{"formula": "ZrAlB4", "sg": "Pmmm, No. 47", "case": "1 + 1 superlattice", "xc": "DFT-HSE06", "bulk modulus [GPa]": 230}
{"formula": "tristrontium aluminate (Sr3Al2O6)", "sg": "I4/mmm, No. 139", "xc": "PET-MAD-S 1.6+D3(BJ) (machine-learned potential)", "bulk modulus [GPa]": 131}
{"formula": "lithium aluminum selenide (LiAlSe2)", "sg": "P-3m1, No. 164", "xc": "PET-OMAD-S (machine-learned potential)", "bulk modulus [GPa]": 55}
{"formula": "Cu2InBTe3Se", "sg": "P1", "xc": "DFT-PBEsol", "bulk modulus [GPa]": 65}
{"formula": "BaCoPtP2", "sg": "I-4m2, No. 119", "xc": "DFT-HSE06", "bulk modulus [GPa]": 71}
{"formula": "Cs2B2ZrO6", "sg": "R-3m, No. 166", "xc": "DFT-PBEsol", "remark": "doubtful: it relaxed to a cell whose proportions differ from the given one's by over 8%", "bulk modulus [GPa]": 46}
{"formula": "NiCuAl2", "sg": "R3m, No. 160", "xc": "DFT-PBEsol", "bulk modulus [GPa]": 138}
{"formula": "In4B2N4AsP", "sg": "Cm, No. 8", "xc": "PET-OMat-S (machine-learned potential)", "bulk modulus [GPa]": 114}